compound; space group; system; method; remark; ⁴⁷Ti anisotropic hyperfine coupling b (A∥ = a + 2b) [MHz]
AlN; -; germanium–titanium defect pair (GeAl–TiAl), charge -1, spin 1/2, about Cs symmetry, nucleus: Ti with 4 N at 1.88 to 2.20 Å and 1 Ge at 2.62 Å, part of the defect and with the most spin; DFT-HSE06; "transition-metal guests' couplings missed their lab check; the orbital term is left out, and may be large"; 14.2
beta-Si3N4; No. 176; silicon–titanium defect pair (SiN–TiSi), charge +3, spin 1, on the N site with 3 Si at a mean 1.74 Å, about Cs symmetry, nucleus: Ti with 6 N at 2.47 to 2.61 Å and 3 Si at 2.71 to 2.80 Å, part of the defect and with the most spin; PBEsol on HSE06 geometries; "transition-metal guests' couplings missed their lab check; the orbital term is left out, and may be large"; -4.73
rutile (TiO2); -; tantalum-on-titanium substitution (TaTi), charge 0, spin 1/2, about C2v symmetry, nucleus: Ti with 6 O at 1.86 to 2.03 Å, 2.86 Å from the atom with the most spin, the lower in isotropic coupling's size of 2 such; PBEsol on HSE06 geometries; "hardly checked against measurements for such a metal; the defect's images may have set the spin's place; the orbital term is left out, and may be large"; -1.58
m-HfO2; -; lutetium–titanium defect pair (LuHf–TiHf), charge 0, spin 1/2, about C1 symmetry, nucleus: Ti with 7 O at 1.82 to 2.24 Å, part of the defect, 2.08 Å from the atom with the most spin; DFT-HSE06; "transition-metal guests' couplings missed their lab check; the orbital term is left out, and may be large"; -0.26
HfZrO4; Pc; Ti on Hf's site next to Y on Zr's site, polar orthorhombic phase, Hf and Zr in alternate (001) planes, charge 0, spin 1/2, about C1 symmetry, nucleus: Ti with 7 O at 1.93 to 2.29 Å, part of the defect, 2.03 Å from the atom with the most spin; PBEsol on HSE06 geometries; "transition-metal guests' couplings missed their lab check; a lower, rearranged state exists; the orbital term is left out, and may be large"; -0.11